Simulation summary

At the r2SCAN+rVV10 level, beryllium phosphide (Be3P2) [P2_13] shows a shear modulus G of 59 GPa and a Young modulus of 146 GPa.
According to r²SCAN, Ba3SnTe [Pnma] has an E_f of -1.2 eV/atom.
At the r²SCAN level, the (001) surface plane of Y2Au6In [I4/mmm] shows an E_vac − EF of 4.3 eV.
At the r²SCAN level, Hf2Nb3Cu2 [P4/nmm] shows an average volume per atom of 17 Å^3/atom.
According to r²SCAN, LiLa2VO6 [P2_1/c] has an E_f of -3.2 eV/atom.
According to r²SCAN, the (110) surface of CsGaSBr2 [C2/m] has a specific surface energy of 0.1 J/m2.
According to r²SCAN, Be4O3(SeO4) [P1] has a density of 3.01 g/cm^3, a decomposition energy ΔEd (compound minus competing phases) of 90 meV/atom and an energy of cohesion of 5.25 eV/atom.
At the r²SCAN level, the (100) surface of BaTaO3 [Pm-3m] shows a specific surface energy of 1.3 J/m2.
At the r2SCAN+D4 level, the (11-26) surface of Li2S [P63/mmc] shows a specific surface energy of 0.1 J/m2.
At the r2SCAN, for the best-conducting or the mean polarisation level, PdAlGe [Amm2] (remark: above a zero of ε1 at 0.90 eV that is too damped to count) shows a lowest plasmon resonance energy (max-conductivity or avg. polarization) of 16.99 eV.
According to r2SCAN+rVV10, Sc4HO2 [P-42m] has a compression modulus of 103 GPa.
At the r²SCAN level, Zr2Mo2SiC3 [P6_3/mmc] shows a logarithmic moment ω_log of the Eliashberg spectral function at the r2SCAN level of 16.6 meV, a r2SCAN London penetration depth λL in the clean limit of 101 nm, a r2SCAN superconducting coherence length in the clean limit of 9 nm, a superconducting gap variation over the Fermi surface (r2SCAN) of 22 % and an electron–phonon coupling constant times mean square phonon energy in r2SCAN of 941 meV².
According to r²SCAN, ZrCuAl4 [I4/mmm] has a phonon-limited resistivity along the most conductive direction at room temperature of 11.32 micro-ohm cm, a ratio of the largest to the smallest principal resistivity of 2.46, a phonon-limited resistivity at 77 K from the Ziman formula (r2SCAN) of 1.60 micro-ohm cm, a temperature coefficient of resistivity (TCR) due to electron-phonon scattering at room temperature, calculated with r2SCAN of 0.387 % per K, an electron transport lifetime τtr at room temperature (Drude model, r2SCAN) of 12.7 fs and a plasma energy ħω_p (r2SCAN) of 5.22 eV.
According to HSE06, Zn4H2SCl4 [P3m1] has an average volume per atom of 24 Å^3/atom.
At the r²SCAN level, LuNb5C6 [C2/m] shows a shear modulus G of 205 GPa and a Young modulus of 495 GPa.
At the r²SCAN level, Ag3Au2In [C2/m] shows a spin polarization of the current (negative for minority spin) of 0.00 %, a minimum plasma frequency over all directions of 7.50 eV, a maximum directional plasma frequency ωp,max of 8.56 eV, a ρλ of 9.8 10⁻¹⁶ Ω m², a (ρλ)_min (best transport axis) of 8.9 10⁻¹⁶ Ω m² and a worst-axis ρλ product of 11.3 10⁻¹⁶ Ω m².